Calculated properties

With rev-vdW-DF2, we obtain for RhCp(CO)2 adsorbed on Rh(211) precovered with 7.9 NH per nm² (1.78 nm² cell) (remark: an adsorbate's ring lies on the surface, and has nearly left its metal) a nearest-neighbor distance from adsorbate Rh to surface Rh of 2.62 Å, a minimum adsorbate–surface C–Rh distance of 1.97 Å, a length of the longest Rh-C bond within the adsorbed species of 2.36 Å, a Rh-H bond length of the adsorbed species of 1.87 Å, a C-H bond length of the adsorbed species of 1.16 Å and a d_max(C-C) within the adsorbate of 1.49 Å.